- the reaction SiF2N(CH3)2* → N(CH3)2* + SiF2* on Mo/Si-terminated tetragonal MoSi2(110): rev-vdW-DF2 N-Si bond length in the transition state (breaking bond) 2.71 Å, transition-state imaginary-mode wavenumber with immobile slab atoms, sign dropped 275 cm^-1, net charge on the adsorbate at the saddle point (Bader partitioning) -0.52 e, ΔZPE‡ (forward) -0.05 eV
- splitting of SiFN(CH<sub>3</sub>)<sub>2</sub>* into N(CH<sub>3</sub>)<sub>2</sub>* and SiF* on the (010) face of NiSi terminated by nickel and silicon (b the shortest axis, c the longest): rev-vdW-DF2 N-Si bond length in the transition state (breaking bond) 2.66 Å, transition-state imaginary-mode wavenumber with immobile slab atoms, sign dropped 140 cm^-1, net charge on the adsorbate at the saddle point (Bader partitioning) -0.48 e, ΔZPE‡ (forward) -0.05 eV
- reaction SiN(CH3)2* + H* → HN(CH3)2* + Si* on Si/Ti-terminated Ti5Si3(0001): rev-vdW-DF2 (remark: the program warned about an electronic state; the saddle is only one stage's, and another may be higher; a much lower path may exist; DFT didn't follow the whole path) N-Si bond length in the transition state (breaking bond) 1.94 Å, forming N-H bond distance at the TS 1.37 Å, transition-state imaginary-mode wavenumber with immobile slab atoms, sign dropped 1105 cm^-1, net charge on the adsorbate at the saddle point (Bader partitioning) -0.66 e, ΔZPE‡ (forward) -0.05 eV